Calculated properties

r2SCAN run on VIrSn in F-43m finished: closest Ir–Sn contact distance = 2.62 Å, closest V–Ir contact distance = 2.62 Å
r²SCAN+U run on inverse spinel nickel gallate in Imma finished: closest Ni–O contact distance = 1.97 Å, closest Ga–O contact distance = 1.98 Å
r²SCAN+U run on CdFeTeO6 in P4_2nm finished: closest Te–O contact distance = 1.91 Å, closest Fe–O contact distance = 2.00 Å, closest Cd–O contact distance = 2.19 Å
r2SCAN run on MgTi2Ir2CuGa2 in P-4m2 finished: closest Ti–Cu contact distance = 2.62 Å, closest Ti–Ir contact distance = 2.62 Å, closest Ir–Ga contact distance = 2.63 Å, closest Mg–Ga contact distance = 2.69 Å